TaS₂, two-dimensional structure, parallel-stacked bilayer, S on top of S | r2SCAN+D3(BJ) | density of states within about 0.2 eV of the Fermi energy 0.514 states/eV per atom | bilayer E_bind per unit area 0.296 J/m^2